Simulation summary

copper monoxide (101) [P4_2/mmc], 10.3 Å thick film / GGA-PBE / workfunction: 5.4 eV [lab value: CuO (C2/c): work function = 5.34 eV (photoemission)]